Computed values

Compound; Symmetry; System; Method; Remark; Result; experiment
Bi4O4TeS; Cmmm; -; DFT-r2SCAN; -; formation energy per atom -1.00 eV per atom; -
(010) ordered Cd0.8Hg0.2Te surface; Cm, no. 8; film thickness 4.6 Å; WC; -; conduction band minimum below the vacuum level 3.29 eV; -
Cd2GeSiP4; I-4, no. 82; Sn-on-P substitution, 1 of 20 replaced; DFT-r2SCAN; -; "lattice parameter along the a axis 5.760 Å; unit-cell parameter c 10.73 Å; ⟨d⟩ from the doped site to its 4 NNs 2.665 Å; relative variation of the volume per atom 1.901 %"; -
(010) Zn3AgRh2 surface; Cmmm, no. 65; film thickness 19.0 Å; vdW-DF3-opt1; doubtful: it includes the strain energy of another functional's geometry; surface energy 1.85 J/m²; -
Cs2MnF2Cl4; I4/mmm; (100) surface, 13.8 Å film; DFT-PBEsol; -; conduction band minimum below the vacuum level 5.32 eV; -
GaCuHf4C2; P-6m2, no. 187; -; DFT-r2SCAN; -; DOS within ~0.4 eV of EF 0.454 states/eV per atom; -
Al2GaIn2As5; C2/m, no. 12; -; DFT (LDA); doubtful: it includes the strain energy of another functional's geometry; formation energy per atom -0.14 eV per atom; -
WSTe; F-43m, no. 216; Br-on-S substitution, 1 of 16 replaced; r2SCAN+D3(BJ)-ATM; doubtful: the cells may differ in a second way, such as a distortion that only some of them made, so their differences needn't come from the stated change; substitution energy 0.92 eV; -
(11-20) InScSe2 surface; R3m, no. 160; film thickness 9.6 Å; DFT-HSE06; -; theoretical Eg 1.42 eV; -
AlIn3As2Sb2; C2, no. 5; Zn-on-Al substitution, 1 of 5 replaced; r2SCAN+SOC; -; theoretical gap between the highest occupied and lowest unoccupied levels 0.000 eV; -
Al6PAs5; Cm; neutral Al-on-As antisite (site 2 of 3), 36-atom cell; DFT-PBEsol; -; "mean outward NN displacement Δr around the defect 0.096 Å; displacement d_max of the most displaced host atom 0.148 Å"; -
(110) KHSeO3 surface; P-1, no. 2; film thickness 10.0 Å; HISS; -; ionization energy 7.88 eV; -
RbMgRhCl6; P312; -; DFT-r2SCAN; -; atomic volume 28.3 A^3/atom; -
NiFr2Cl6; Fm-3m, no. 225; -; r2SCAN+rVV10; -; average electron effective mass 1.25 mₑ; -
ordered Sc2Te2.25Se0.75; Pm, no. 6; -; DFT-PBEsol; -; formation energy per atom -1.28 eV per atom; -
(100) InCo2U2 surface; P4/mbm, no. 127; film thickness 7.3 Å; DFT (LDA); -; vacuum work function 3.37 eV; -
Mo9WGe4Si2; P1, no. 1; Sn-on-Si substitution (next to 10 Mo), 1 of 4 replaced; r2SCAN+SOC; -; DOS within ~0.4 eV of EF 0.615 states/eV per atom; -
VCr2Pt8; Immm; (001) surface, 5.8 Å film; DFT-r2SCAN; -; surface energy 2.01 J/m²; -
Sn3TiS6Se2; R-3m, no. 166; neutral antisite Se on the Sn sublattice, 24-atom supercell; DFT-HSE06; -; "theoretical widest DOS gap near the Fermi level EF 1.070 eV; theoretical gap between the highest occupied and lowest unoccupied levels 1.070 eV"; -
AlCoSi; F-43m, no. 216; neutral Si vacancy defect, relative to the pure elements, supercell of 24 atoms; rev-vdW-DF2; doubtful: it includes the strain energy of another functional's geometry; formation energy 2.97 eV; -
CdPb4S5; Immm, no. 71; -; HISS; -; average electron effective mass 0.23 mₑ; -
Fe2Pt3Ni; P4/mmm; -; DFT-r2SCAN; -; atomic volume 13.6 A^3/atom; -
WTa2CN2; P1, no. 1; O-on-N substitution (site 2 of 2), 1 of 12 replaced; mBEEF; doubtful: it includes the strain energy of another functional's geometry; substitution energy -0.76 eV; -
(110) Ni2WTi3 surface; P4/mmm, no. 123; film thickness 8.7 Å; DFT-PBEsol; -; DOS within ~0.2 eV of EF 1.361 states/eV per atom; -
CuCaO2; Cmmm, no. 65; -; DFT-r2SCAN; -; ΘD (elastic) 570.8 K; -
W2N3; P63/mmc, no. 194; C-on-N substitution (3-fold site), 1 of 24 replaced; DFT-HSE06; -; DOS within ~0.4 eV of EF 0.265 states/eV per atom; -
(311) bcc Ta surface; -; film thickness 3.5 Å; DFT-PBEsol; -; surface energy 2.96 J/m²; Ta (Im-3m): mean surface energy = 2.5 J/m² (solid at melting point)
Sc2Al3SiGe; Cm; -; BEEF-vdW; -; formation energy per atom -0.48 eV per atom; -
(110) ZnCuLaMg surface; F-43m, no. 216; film thickness 12.2 Å; vdW-DF; -; DOS within ~0.2 eV of EF 0.611 states/eV per atom; -
ThCr2Si2-type RbCo2Se2; I4/mmm; (100) surface, 7.6 Å film; r2SCAN+rVV10; -; "DOS within ~0.2 eV of EF 0.320 states/eV per atom; spin polarization ratio near the Fermi energy -47.64 %; maximum local spin moment 2.147 μB"; -
ordered Hf0.25Zr0.75Se2; R-3m, no. 166; -; PBE0-1/3; doubtful: it includes the strain energy of another functional's geometry; mixing energy relative to ZrSe2 and HfSe2 in the R-3m structure 0.454 meV/atom; -
In6AlP6Sb; R3m; neutral In vacancy (site 3 of 6), 42-atom cell; DFT-HSE06; doubtful; "total spin moment per cell 0.500 μB; maximum local spin moment 0.070 μB"; -